Computed values

crystal  case  method  remark  avg. ICOHP (As–Ga back bonds, intact), before modification, surface As binding 1 added Br [eV]  mean ICOHP of the intact As–Ga back bonds after modification, for surface As bonded to 1 added Br [eV]
Br/GaAs(110) with 1.5 Br atoms nm⁻² adsorbed on the originally clean surface  1.35 nm² cell  r2SCAN+rVV10  from a provisional projection  -5.25  -4.69